First-principles data

Within r2SCAN, Sr2Ca2MgAg (#2) is found to have a mean separation ⟨d⟩ between magnesium and its 8 closest neighbors of 3.415 Å.